{"compound": "single gas-phase pair of neutral Kr and Te atoms", "system": "lowest-energy spin-unrestricted solution found", "method": "scalar-relativistic r2SCAN", "expectation value of S² (2.2 Å apart)": 0.00, "expectation value of S² (2.4 Å apart)": 0.00, "expectation value of S² (2.6 Å apart)": 0.00, "expectation value of S² (2.8 Å apart)": 2.01, "expectation value of S² (3 Å apart)": 2.01, "expectation value of S² (3.25 Å apart)": 2.01}
{"compound": "CuAl2", "space_group": "I4/mcm", "system": "free-standing 0.65 nm diameter [001] nanowire, 11 atoms per repeat, as Al7Cu4", "method": "r2SCAN", "share of the bulk's bonds lost in the ideal cut (bonds of up to 3.06 Å) [%]": 37, "share of undercoordinated atoms in the ideal cut [%]": 100}
{"compound": "SiH3SiH2SiH2 adsorbed on Si-terminated tetragonal MoSi2(112) precovered with 12.1 O per nm²", "system": "1.24 nm² cell", "method": "rev-vdW-DF2", "remark": "this method missed its lab check on clean surfaces; the surface itself rearranges; the layer has a lower arrangement that the search missed; may include a further rebuilding of the surface", "formation energy (against SiH4(g) and H2(g)) [eV]": -0.48, "change in adsorption energy from the clean surface (positive if weaker) [eV]": 0.54}
{"compound": "single gas-phase pair of neutral Ge and Os atoms", "system": "lowest-energy state found, classical scattering from the repulsive branch, Ge incident on Os at rest, as a function of laboratory energy", "method": "scalar-relativistic r2SCAN", "remark": "not checked against measurements", "nuclear stopping cross section (at 138 eV) [eV Å²]": 253, "nuclear stopping cross section (at 415 eV) [eV Å²]": 492, "nuclear stopping cross section (at 1382 eV) [eV Å²]": 932, "nuclear stopping cross section (at 4145 eV) [eV Å²]": 1580}